Mg₂NbZn₃ in P4/mmm
functional: AM05
formation energy: -0.03 eV per atom

AlNbO₄ in I4₁md
functional: DFT (LDA)
electron effective mass m*: 1.68 m_e